Calculated properties

Compound	Space group	Case	Theory	Density of states within about 0.2 eV of the Fermi level [states/eV per atom]
Pd3Ag2S	P4_132	(001) surface plane, slab thickness = 3.6 Å	GGA-PBEsol	0.474
Sc3Ru2Ir	-	(10-10) thin film, approximately 8 Å thick, {211} in cubic notation, with platinum replacing the outermost iridium	GGA-PBEsol	0.624